{"formula": "rhombohedral FeGaF6 (11-20) surface", "sg": "R-3", "case": "terminated by 2 F over F", "xc": "r2SCAN+U", "surface energy σ [J m-2]": 0.80}
{"formula": "monoclinic Ag2CdSiSe2S2 (001) surface", "sg": "C2", "case": "terminated by half a plane of Cd over Se", "xc": "r²SCAN", "surface energy σ [J m-2]": 0.46}
{"formula": "tetragonal La2PtO2 (101) surface", "sg": "I4/mmm", "case": "terminated by La over O", "xc": "r²SCAN", "surface energy σ [J m-2]": 0.71}
{"formula": "hexagonal Ba4Ta2O9 (10-10) surface", "sg": "P63/m", "case": "terminated by 2 Ba (out of Ba2Ta2) over 2 O, O, O, 2 Ta (out of Ba2Ta2) and 2 O", "xc": "r²SCAN", "surface energy σ [J m-2]": 0.83}
{"formula": "tetragonal ThPSe (101) surface", "sg": "P4/nmm", "case": "terminated by Se over P", "xc": "r²SCAN", "surface energy σ [J m-2]": 0.84}
{"formula": "monoclinic Sr2Pd2In (11-1) surface", "sg": "C2/c", "case": "terminated by In over Sr", "xc": "r²SCAN", "surface energy σ [J m-2]": 0.77}
{"formula": "La2Co2Ga2C", "sg": "C2/m", "case": "(100) surface, ending in half a plane of C over La", "xc": "r²SCAN", "surface energy σ [J m-2]": 1.64}
{"formula": "monoclinic ZrVO4 (11-1) surface", "sg": "P2/c", "case": "terminated by O over 2 O", "xc": "r2SCAN+U", "surface energy σ [J m-2]": 1.02}
{"formula": "tetragonal Ca5Ge3 (001) surface", "sg": "I4/mcm", "case": "terminated by half a plane of Ge over 2 Ca", "xc": "r²SCAN", "surface energy σ [J m-2]": 0.89}
{"formula": "hexagonal WB4 (10-11) surface", "sg": "P63/mmc", "case": "terminated by B over 2 B", "xc": "r²SCAN", "surface energy σ [J m-2]": 3.05}
{"formula": "HfSb", "sg": "P213", "case": "(110) surface, ending in Sb over HfSb", "xc": "r²SCAN", "surface energy σ [J m-2]": 1.21}
{"formula": "triclinic SrBi2B4O10 (001) surface", "sg": "P-1", "case": "terminated by O over O and BiO", "xc": "r²SCAN", "surface energy σ [J m-2]": 0.67}